Calculated properties

α-Ga2O3 (R-3c), (0001) surface, 9.0 Å film by DFT-LDA → electron affinity 4.4 eV [measured: Ga2O3 (β): electron affinity = 4 eV (bulk)]
Hf2SnO6, sheet by RPBE → electron affinity 4.2 eV